We ran r²SCAN+rVV10 on h-BN(0001) (outermost layer BN, subsurface BN) and found that its surface energy is 0.20 J/m2. When the (001) face of alphaII-VO(PO4) (outermost layer O, subsurface V) is calculated with r²SCAN+rVV10, the surface energy is 0.30 J/m2.